Simulation summary

RbCl$_{2}$F (P4/mmm), -0.5% axial strain in the [100] direction
functional: vdW-DF-C09
remark: without LO-TO splitting
highest phonon wavenumber at q = 0 (without LO–TO splitting): 434 cm⁻¹

Al$_{2}$B$_{3}$As$_{3}$Sb$_{2}$ (Imm2), pressure: 8 GPa
functional: PBEsol
remark: without LO-TO splitting
highest phonon wavenumber at q = 0 (without LO–TO splitting): 645 cm⁻¹

Al$_{2}$GaZr (I4/mmm), pressure: 20 GPa
functional: MACE-MPA-0 (machine-learned potential)
remark: without LO-TO splitting
highest phonon wavenumber at q = 0 (without LO–TO splitting): 382 cm⁻¹

RbScS2 (R-3m), on the lattice of RbYS2
functional: PET-OMAD-S (machine-learned potential)
remark: without LO-TO splitting
highest phonon wavenumber at q = 0 (without LO–TO splitting): 286 cm⁻¹

MgSrNH (R3m)
functional: PBEsol
remark: without LO-TO splitting
highest phonon wavenumber at q = 0 (without LO–TO splitting): 764 cm⁻¹

SnCaP$_{2}$ (I$\bar{4}$2d)
functional: PBEsol
remark: without LO-TO splitting
highest phonon wavenumber at q = 0 (without LO–TO splitting): 352 cm⁻¹

Mg$_{3}$BeSeTe$_{3}$ (Cm)
functional: r2SCAN
remark: without LO-TO splitting
highest phonon wavenumber at q = 0 (without LO–TO splitting): 418 cm⁻¹

wurtzite-kesterite CZSiS, +1.5% (001) biaxial strain
functional: PBEsol
remark: without LO-TO splitting
highest phonon wavenumber at q = 0 (without LO–TO splitting): 490 cm⁻¹

NaKCs$_{2}$OI$_{2}$ (Immm), +1.2% (001) biaxial strain
functional: r2SCAN
remark: without LO-TO splitting
highest phonon wavenumber at q = 0 (without LO–TO splitting): 278 cm⁻¹

silver tetraiodocadmate (I$\bar{4}$2m)
functional: PET-OMat-S (machine-learned potential)
remark: without LO-TO splitting
highest phonon wavenumber at q = 0 (without LO–TO splitting): 132 cm⁻¹

MgIn2Se4 (I-42m), +0.8% biaxial strain in the (110) plane
functional: r2SCAN
remark: without LO-TO splitting
highest phonon wavenumber at q = 0 (without LO–TO splitting): 278 cm⁻¹

FeGaLa$_{2}$O$_{6}$ (R$\bar{3}$)
functional: PBEsol
remark: not the ground state; without LO-TO splitting
highest phonon wavenumber at q = 0 (without LO–TO splitting): 676 cm⁻¹